## non-crystalline InGaZnO₄, Ga atom (neighbours O at 1.83, 1.84 and 1.86 Å; H at 1.60 Å; nearest metal Zn at 2.87 Å; 1.6 Å from the defect) at an O vacancy holding one H (charge +1; as H on metal; the missing O was bonded to 1 In, 1 Ga and 1 Zn; nearest metals Ga at 1.7 Å, Zn at 2.1 Å, In at 2.3 Å, Zn at 2.8 Å and Zn at 3.0 Å)
LAK ΔSCF on r2SCAN geometries results
remark: not checked against measurements; a learned potential made the glass; without the cell's charged background, about 0.2 eV higher per unit of positive charge
XPS chemical shift ΔEb of the Ga 2p level relative to its mean in the defect-free film: 0.09 eV